Crystal & Case & Method & Remark & Total EI cross section (70 eV) [Å²] & Total EI cross section (100 eV) [Å²] & Total EI cross section (200 eV) [Å²] & Total EI cross section (500 eV) [Å²] & Total EI cross section (1000 eV) [Å²] \\
\hline
gaseous V(SH)2 & name: bis(sulfanyl)vanadium & binary-encounter-Bethe (BEB) theory on G0W0 levels//ωB97X-D3(BJ) & not checked against measurements & 12.9 & 12.2 & 9.40 & 5.43 & 3.28 \\
gaseous Ru(CO)4 & name: tetracarbonylruthenium & binary-encounter-Bethe (BEB) theory on G0W0 levels//ωB97X-D3(BJ) & not checked against measurements & 17.9 & 18.1 & 15.2 & 9.42 & 5.83 \\
gaseous TeMe(NCO) & name: (isocyanato)(methyl)tellurium & binary-encounter-Bethe (BEB) theory on G0W0 levels//ωB97X-D3(BJ) & not checked against measurements & 12.9 & 12.5 & 9.84 & 5.76 & 3.49 \\
gaseous TeH(NEtMe) & name: (ethylmethylamido)hydridotellurium & binary-encounter-Bethe (BEB) theory on G0W0 levels//ωB97X-D3(BJ) & not checked against measurements & 17.4 & 16.5 & 12.6 & 7.20 & 4.32 \\
gaseous GeMe(NH2)3 & name: triamino(methyl)germane & binary-encounter-Bethe (BEB) theory on G0W0 levels//ωB97X-D3(BJ) & not checked against measurements & 15.2 & 14.8 & 11.7 & 6.81 & 4.11 \\
gaseous SnMe3(CH2tBu) & name: trimethyl(neopentyl)tin & binary-encounter-Bethe (BEB) theory on G0W0 levels//ωB97X-D3(BJ) & not checked against measurements & 29.1 & 27.9 & 21.5 & 12.3 & 7.40 \\
gaseous Ti(iPr)Cl3 & name: trichloro(isopropyl)titanium & binary-encounter-Bethe (BEB) theory on G0W0 levels//ωB97X-D3(BJ) & not checked against measurements & 22.4 & 21.7 & 17.0 & 9.84 & 5.94 \\
gaseous AlEt2Cl & name: chlorodiethylaluminium & binary-encounter-Bethe (BEB) theory on G0W0 levels//ωB97X-D3(BJ) & not checked against measurements & 18.9 & 18.0 & 13.9 & 7.92 & 4.74 \\